Calculated properties

- an O vacancy near the interface of Al2O3 on Al0.25Ga0.75N(0001), 4.8 Å into the amorphous Al2O3 from interface 1, the Ga face, (0001), of Al0.25Ga0.75N against Al2O3, at a site bonded to 3 Al, Fermi level at the VBM of Al0.25Ga0.75N, against O2 molecules: HISS (remark: one site in one model; a nearby site is lower; a lower state of another sort isn't counted; not converged with the cell's size; a lower structure may be missing; not checked against measurements) formation energy (charge +2) 0.85 eV